Computed values

When the BC/Rh(211) adsorption system is calculated with rev-vdW-DF2, the net adsorbate charge (Bader partitioning of the electron density) is -0.22 e, the change in work function due to adsorption of one adsorbate per 1.07 nm² is 0.11 eV and the highest harmonic vibrational frequency of the adsorbate is 1186 cm^-1.